[r²SCAN] GaAs on Ge(110) with C incorporated on Ge sites at the interface, 2D concentration of 1.46×10¹⁴ atoms per cm²: segregation energy (from the interior of Ge) = -0.21 eV, shift of the band offsets (GaAs less Ge) = 0.04 eV
[r²SCAN] Si₀.₇₅Ge₀.₂₅/Si(110) heterojunction with Na incorporated interstitially at the interface, 2D concentration of 0.6×10¹⁴ atoms per cm² (remark: the alloy is an ordered stand-in): segregation energy (from the interior of Si) = -0.17 eV, segregation energy (from the interior of Si0.75Ge0.25) = 0.02 eV